With harmonic transition-state theory on rev-vdW-DF2, we obtain for the reaction Rh(CH2CHCHCH2)(Cp)* → Rh(cyclo[CCHCHCHCH])(CH2CHCHCH2)* + H* on Rh(111) (remark: this method missed its lab check on barriers) a log10 of the forward rate constant in s⁻¹ at 200 °C of 8.0, a log10 of the forward rate constant in s⁻¹ at 300 °C of 8.8, a log10 of the forward rate constant in s⁻¹ at 400 °C of 9.4, a log10 of the reverse rate constant in s⁻¹ at 300 °C, per site at unit coverages of 0.9 and a log10 γ at 300 °C, γ = reaction probability per gas-surface collision of 0.0.
Calculations on Al(CH₃CH(CH₂)CH₃)2F* → Al(CH₃CH(CH₂)CH₃)F* + CH₃CH(CH₂)CH₃* on the Al-terminated Al₃Ta(110) surface with harmonic transition-state theory on RPBE//rev-vdW-DF2 yield a log10 of the forward rate constant in s⁻¹ at 200 °C of 9.4, a log10 of the forward rate constant in s⁻¹ at 300 °C of 10.1, a log10 of the forward rate constant in s⁻¹ at 400 °C of 10.7, a log10 of the reverse rate constant in s⁻¹ at 300 °C, per site at unit coverages of 8.9 and a log10 γ at 300 °C, γ = reaction probability per gas-surface collision of -5.1.
Calculations on the decomposition of surface-bound SiBr₃CH₃ to surface-bound SiBr₂CH₃ and bromine adatom on Mo(110) with harmonic transition-state theory on optB88-vdW//rev-vdW-DF2 (remark: the same calculation in rev-vdW-DF2 missed its lab check on barriers; further bonds break past the saddle) yield a log10 of the forward rate constant in s⁻¹ at 200 °C of 12.8, a log10 of the forward rate constant in s⁻¹ at 300 °C of 12.8, a log10 of the forward rate constant in s⁻¹ at 400 °C of 12.8, a log10 of the reverse rate constant in s⁻¹ at 300 °C, per site at unit coverages of 0.3 and a log10 γ at 300 °C, γ = reaction probability per gas-surface collision of 0.0.
Calculations on the reaction Ru(Me-amd)2* → Ru(CH3NC(CH2)NCH3)(Me-amd)* + H* on Ru(10-11) (Me-amd: N,N'-dimethylacetamidinate) with harmonic transition-state theory on rev-vdW-DF2 (remark: this method missed its lab check on barriers) yield a log10 of the forward rate constant in s⁻¹ at 200 °C of 11.5, a log10 of the forward rate constant in s⁻¹ at 300 °C of 11.7, a log10 of the forward rate constant in s⁻¹ at 400 °C of 11.9 and a log10 of the reverse rate constant in s⁻¹ at 300 °C, per site at unit coverages of 6.8.
Calculations on the decomposition of surface-bound CH₂C to surface-bound CHC and hydrogen adatom on Ir(111) with harmonic transition-state theory on optB88-vdW//rev-vdW-DF2 (remark: the same calculation in rev-vdW-DF2 missed its lab check on barriers) yield a log10 of the forward rate constant in s⁻¹ at 200 °C of -0.8, a log10 of the forward rate constant in s⁻¹ at 300 °C of 1.7, a log10 of the forward rate constant in s⁻¹ at 400 °C of 3.5 and a log10 of the reverse rate constant in s⁻¹ at 300 °C, per site at unit coverages of 6.3.
Calculations on the dissociation of adsorbed HI into adsorbed H and I on the Si-terminated (112) surface of tetragonal MoSi₂ at an initial oxygen coverage of 14.5 atoms/nm² (slab area 1.24 × 10⁻¹⁴ cm² per cell) with harmonic transition-state theory on r2SCAN+rVV10//rev-vdW-DF2 (remark: the same calculation in rev-vdW-DF2 missed its lab check on clean surfaces' barriers; the surface itself rearranges; the layer has a lower arrangement that the search missed; may include a further rebuilding of the surface) yield a log10 of the forward rate constant in s⁻¹ at 200 °C of 11.5, a log10 of the forward rate constant in s⁻¹ at 300 °C of 11.7 and a log10 of the forward rate constant in s⁻¹ at 400 °C of 11.9.
With harmonic transition-state theory on RPBE//rev-vdW-DF2, we obtain for the reaction CF3* → CF2* + F* on Cu(111) a log10 of the forward rate constant in s⁻¹ at 200 °C of 6.4, a log10 of the forward rate constant in s⁻¹ at 300 °C of 7.6, a log10 of the forward rate constant in s⁻¹ at 400 °C of 8.4 and a log10 of the reverse rate constant in s⁻¹ at 300 °C, per site at unit coverages of 11.0.
Calculations on the reaction CH3CHCHC(CH3)O* → CH3CCHC(CH3)O* + H* on Al-terminated θ-CuAl2(001) with harmonic transition-state theory on RPBE//rev-vdW-DF2 yield a log10 of the forward rate constant in s⁻¹ at 200 °C of 1.0, a log10 of the forward rate constant in s⁻¹ at 300 °C of 3.0, a log10 of the forward rate constant in s⁻¹ at 400 °C of 4.5, a log10 of the reverse rate constant in s⁻¹ at 300 °C, per site at unit coverages of 4.3 and a log10 γ at 300 °C, γ = reaction probability per gas-surface collision of -5.9.